Computed values

r2SCAN+rVV10 gives a (11-20)-oriented AlAs2In surface (R3m) (AlAs2In-terminated, with AlAs2In beneath, from the bulk band edges) an IP of 5.13 eV.